First-principles data

[LAK on r2SCAN geometries] amorphous In-Ga-O with In:Ga = 1:5, Ga atom (bonded to 5 O; 2.95 Å from the defect) at an O vacancy holding two H (charge +2; as one H on metal and a hydroxyl; the missing O was bonded to 1 In and 2 Ga; nearest metals Ga at 1.8 Å, Ga at 1.9 Å, In at 2.5 Å, Ga at 3.2 Å and Ga at 3.6 Å) (remark: such values missed their lab check; a learned potential made the glass): nuclear quadrupole coupling constant C_Q of ⁷¹Ga = -5.1 MHz
[LAK on r2SCAN geometries] amorphous Ga-Zn-O with Ga:Zn = 5:1, Ga atom (bonded to 5 O; 2.56 Å from the defect) at interstitial H (charge -1; as a hydroxyl; nearest metals Ga at 2.3 Å, Ga at 2.5 Å, Ga at 2.6 Å, Zn at 2.7 Å and Ga at 2.9 Å) (remark: such values missed their lab check; a learned potential made the glass; metals trap two of the electrons): nuclear quadrupole coupling constant C_Q of ⁷¹Ga = -13.4 MHz
[LAK on r2SCAN geometries] amorphous mixed oxide of indium, gallium and zinc in the atomic proportions 1:4:1, Ga atom (bonded to 4 O; 3.80 Å from the defect) at an O vacancy (charge 0; the missing O was bonded to 3 Ga; nearest metals Ga at 1.5 Å, Ga at 1.7 Å, Ga at 2.5 Å, Ga at 3.3 Å and Ga at 3.5 Å) (remark: such values missed their lab check; a learned potential made the glass): nuclear quadrupole coupling constant C_Q of ⁷¹Ga = -13.8 MHz
[HSE06 on r2SCAN geometries] amorphous Ga-Zn-O with Ga:Zn = 2:1, Ga atom (bonded to 4 O; 3.79 Å from the defect) at an O vacancy (charge 0; the missing O was bonded to 3 Ga; nearest metals Ga at 1.5 Å, Ga at 1.9 Å, Ga at 2.2 Å, Ga at 3.1 Å and Zn at 3.4 Å) (remark: such values missed their lab check; a learned potential made the glass; includes a lasting rearrangement of the glass): nuclear quadrupole coupling constant C_Q of ⁷¹Ga = 7.7 MHz
[DFT-r2SCAN] amorphous Ga-Zn-O with Ga:Zn = 1:1, Ga atom (bonded to 4 O; 3.54 Å from the defect) at an O vacancy holding one H (charge -1; as H on metal; the missing O was bonded to 2 Ga and 1 Zn; nearest metals Ga at 1.9 Å, Zn at 2.1 Å, Ga at 2.6 Å, Zn at 3.0 Å and Zn at 3.1 Å) (remark: such values missed their lab check; a learned potential made the glass; metals trap two of the electrons; the sign means little, as η is near 1): nuclear quadrupole coupling constant C_Q of ⁷¹Ga = -12.4 MHz, quadrupolar asymmetry parameter ηQ = 0.98